Simulation summary

Formula, Space group, Case, Functional, Remark, Result
Sr5Tl3, Fmmm, "neutral Tl vacancy (site 1 of 3), 32-atom cell", DFT (PBEsol), -, density of states within about 0.4 eV of the Fermi level 1.111 states/eV per atom
Pd7SnP2Te2, I4/mmm, "S_P defect, 25% S", DFT (PBEsol), -, density of states within about 0.4 eV of the Fermi level 0.421 states/eV per atom
Zr2Si, I4/mcm, -, DFT-LDA, -, density of states within about 0.4 eV of the Fermi level 0.599 states/eV per atom
Hf3TaSe4Te4, Cm, -, rev-vdW-DF2, -, density of states within about 0.4 eV of the Fermi level 0.363 states/eV per atom
TaSn4Se10, P-3m1, "Cl_Se defect (site 2 of 5), 1 in 30", rVV10, -, density of states within about 0.4 eV of the Fermi level 0.318 states/eV per atom
Ti2ZnAl, P4/mmm, "Ti_Zn⁰ defect, 32-atom cell", r2SCAN meta-GGA, -, density of states within about 0.4 eV of the Fermi level 0.918 states/eV per atom
Zr4Ti7VMo4, C2/m, far pair, vdW-DF3-opt1, "doubtful: the cells may differ in a second way, such as a distortion that only some of them made, so their differences needn't come from the stated change", density of states within about 0.4 eV of the Fermi level 1.368 states/eV per atom
Co3Ni2Cu2, R3m, "Ir_Co defect (next to 9 Co and 3 Ni), 16.7% Ir", r2SCAN meta-GGA, -, density of states within about 0.4 eV of the Fermi level 0.848 states/eV per atom; spin polarisation near the Fermi level -60.46 %; net spin moment of the cell 12.61 μB; largest spin moment on one atom 1.985 μB
D019 WIr3, -, "Zn_Ir defect, 1 in 18", HISS+SOC, -, density of states within about 0.4 eV of the Fermi level 0.413 states/eV per atom
HfZr4MoN6, Pm, -, r²SCAN+SOC, -, density of states within about 0.4 eV of the Fermi level 0.380 states/eV per atom
TiTaNb2Co8, P3m1, -, r2SCAN meta-GGA, doubtful, density of states within about 0.4 eV of the Fermi level 1.218 states/eV per atom; spin polarisation near the Fermi level -19.62 %; largest spin moment on one atom 1.748 μB
FeCo2Ni4, R3m, "Li_Ni defect (next to 3 Co and 9 Ni), 25% Li", DFT (PBEsol), -, density of states within about 0.4 eV of the Fermi level 1.049 states/eV per atom; spin polarisation near the Fermi level -55.30 %; net spin moment of the cell 7.417 μB; largest spin moment on one atom 2.475 μB
Ba2ScPbO6, Fm-3m, "V_Ba⁰ defect, 30-atom cell", r2SCAN meta-GGA, -, density of states within about 0.4 eV of the Fermi level 0.897 states/eV per atom
Ti2Te3Se3, Pm, -, r²SCAN+D3(BJ), -, density of states within about 0.4 eV of the Fermi level 0.253 states/eV per atom; energy of mixing from TiSe3 and TiTe3 in the P21/m structure 7.765 meV/atom
A15 Mo3Al, -, "Zn_Al defect, 1 in 8", mBEEF, -, density of states within about 0.4 eV of the Fermi level 0.424 states/eV per atom
L1₂-ordered Pt3Ag, -, "Y_Ag defect, 1 in 8", rMS-RPBEl, -, density of states within about 0.4 eV of the Fermi level 0.876 states/eV per atom
BaGaP2O8, C2/m, "C_P defect, 1 in 8", r2SCAN meta-GGA, "doubtful: the average over energy may be far from the value at the Fermi level itself, and can even change the other way", density of states within about 0.4 eV of the Fermi level 0.650 states/eV per atom
Hf2FeIr, P4/mmm, "Zn substituting for Fe, 1 in 8", r2SCAN meta-GGA, -, density of states within about 0.4 eV of the Fermi level 0.553 states/eV per atom; spin polarisation near the Fermi level 20.63 %; net spin moment of the cell 6.57 μB; largest spin moment on one atom 1.757 μB
Nb2V3Fe, R-3m, "Zn_Fe defect, 1 in 4", DFT-LDA, -, density of states within about 0.4 eV of the Fermi level 1.050 states/eV per atom
TiNiPt2Al2, Pm, -, DFT (PBEsol), "doubtful: the average over energy may be far from the value at the Fermi level itself, and can even change the other way", density of states within about 0.4 eV of the Fermi level 0.685 states/eV per atom
Y3TaPt12, P4/mmm, -, HISS, -, density of states within about 0.4 eV of the Fermi level 0.355 states/eV per atom
HfTiCu2Ge4, P4mm, "Zr substituting for Ti, 1 in 4", HISS, -, density of states within about 0.4 eV of the Fermi level 0.316 states/eV per atom
Ti3InN2, P6_3/mmc, "Ti_i⁰ defect, 48-atom cell", r²SCAN+D3(BJ), -, density of states within about 0.4 eV of the Fermi level 0.505 states/eV per atom
W3Ni2N, P4_132, -, DFT-LDA, -, density of states within about 0.4 eV of the Fermi level 0.576 states/eV per atom
WMo2SnS8, P3m1, "neutral S vacancy (site 3 of 8), 36-atom cell", GFN1-xTB (tight binding), "doubtful: the cells may differ in a second way, such as a distortion that only some of them made, so their differences needn't come from the stated change", density of states within about 0.4 eV of the Fermi level 0.025 states/eV per atom
WMoGeSi3, Cmcm, "Ga_Ge defect, 16.7% Ga", OFR2, -, density of states within about 0.4 eV of the Fermi level 0.195 states/eV per atom
Zr2SbO2, Fmmm, -, r2SCAN meta-GGA, -, density of states within about 0.4 eV of the Fermi level 0.277 states/eV per atom
MoAl5, C2/c, -, HSEsol, -, density of states within about 0.4 eV of the Fermi level 0.222 states/eV per atom
AuCu3, P6_3/mmc, "V_Au⁰ defect, 24-atom cell", r2SCAN meta-GGA, -, density of states within about 0.4 eV of the Fermi level 0.316 states/eV per atom
Mn2CrGeS6, R3, -, r2SCAN meta-GGA, -, density of states within about 0.4 eV of the Fermi level 0.306 states/eV per atom; spin polarisation near the Fermi level 44.98 %; largest spin moment on one atom 3.892 μB
RhNiP, P4/nmm, -, DFT-LDA, -, density of states within about 0.4 eV of the Fermi level 0.217 states/eV per atom
Fe2Pd9Bi, P4/mmm, -, r2SCAN meta-GGA, -, density of states within about 0.4 eV of the Fermi level 0.662 states/eV per atom; spin polarisation near the Fermi level -40.48 %; largest spin moment on one atom 3.650 μB